First-principles data

β2-Na₂ThF₆, p-type conduction by r²SCAN + SOC (remark: The holes are so heavy that they may hop rather than move in bands, which the calculation assumes) → thermopower at 600 K for a doping level of 1e+18 cm⁻³ 827 uV/K, thermopower at 600 K for a doping level of 1e+19 cm⁻³ 629 uV/K, thermopower at 600 K for a doping level of 1e+20 cm⁻³ 430 uV/K, thermopower at 600 K for a doping level of 1e+21 cm⁻³ 232 uV/K
LaCrS3 [Pnma], at 300 K by r2SCAN meta-GGA → lattice thermal conductivity κL 5.0 W/mK, κ_lat without phonon-isotope scattering 5.1 W/mK, lattice thermal conductivity κL for 100 nm grains 3.4 W/mK, lattice thermal diffusivity 2.6 mm²/s, volumetric specific heat at constant volume 1.90 MJ/(m³ K), Cv-weighted anharmonic phonon linewidth as % of frequency 0.96
IrSiSe [P21/c] by r2SCAN meta-GGA → average Ir vibrational frequency ωav 154 cm-1, average Si vibrational frequency ωav 366 cm-1, average Se vibrational frequency ωav 195 cm-1
Ag1 Sb1 Sr1 [P6₃/mmc] by r²SCAN and r²SCAN+rVV10 → frequency of the highest polar LO mode 173 cm-1
TeSeO4 [Cc] by r2SCAN meta-GGA → maximum phonon frequency 845 cm-1, maximum longitudinal phonon frequency at the Gamma point 843 cm-1, DOS-weighted average phonon frequency ωav 335 cm-1, Debye characteristic temperature from the first moment of the phonon spectrum 643 K, largest phonon band gap 20 cm-1, zero-point vibrational energy 62.3 meV atom⁻¹
Sr3V2O8 [R-3m], electrons by r²SCAN + SOC → thermopower at 600 K for a doping level of 1e+18 cm⁻³ -767 uV/K, thermopower at 600 K for a doping level of 1e+19 cm⁻³ -568 uV/K, thermopower at 600 K for a doping level of 1e+20 cm⁻³ -370 uV/K, thermopower at 600 K for a doping level of 1e+21 cm⁻³ -176 uV/K
As2 Ba2 Cu1 O8 [C2/m] by r²SCAN and HSE06 → frequency of the highest polar LO mode 910 cm-1
Cu3NbTe2Se2 [Cmm2] by r²SCAN+rVV10 and r²SCAN → dimensionless Fröhlich hole–phonon coupling constant 0.073, E_bind of the hole polaron 1.8 meV, hole polaron effective mass 0.45 m₀, averaged LO-phonon energy ELO 24 meV
Ag2 Ba1 S1 Se3 Si1 [P1] by r²SCAN+rVV10 → ΔHf -0.95 eV per atom
Ca1 Fe2 O12 Si4 [C2] by r²SCAN+U and HSE06 → stiffness matrix element C46 2.6 GPa
Ba3 Cd2 Sb4 [C2/m] by r²SCAN + SOC (remark: The undoped crystal's own electrons and holes change the coefficient by 10 μV/K or more up to 10²⁰ per cm³ at 300 K, up to 10²⁰ at 600 K and up to 10²¹ at 900 K, and the second set's often at heavier doping and lower temperature too. Those values, of which some even have their sign reversed, hang on the overlap, and on giving electrons and holes the same relaxation time. r2SCAN can close a real gap. HSE06 gives these bands no gap) → relaxation-time-normalized electrical conductivity of the undoped crystal at 300 K 17 ×10¹⁸ per Ω m s, relaxation-time-normalized electrical conductivity of the undoped crystal at 600 K 21 ×10¹⁸ per Ω m s, relaxation-time-normalized electrical conductivity of the undoped crystal at 900 K 25 ×10¹⁸ per Ω m s
Cs3Cr2Br9 [P63/mmc] by r²SCAN+U+rVV10 → average on-site force constant of Cs 26 N/m, average on-site force constant of Cr 182 N/m, average on-site force constant of Br 66 N/m